Simulation summary

formula & case & theory & remark & ⁹¹Zr anisotropic hyperfine coupling constant b (A∥ = a + 2b) [MHz] \\
\hline
m-ZrO$_2$ & Ir on the Zr site (IrZr), charge +1, spin 1, about C1 symmetry, nucleus: Zr with 7 O at 2.04 to 2.27 Å, 3.21 Å from the atom with the most spin & r²SCAN on HSE06 geometries & hardly checked against measurements for such a metal; the ground state is unsure; the isotropic part lacks core polarization; in a test radical the isotropic part was over 25% off the all-electron value & -1.48 \\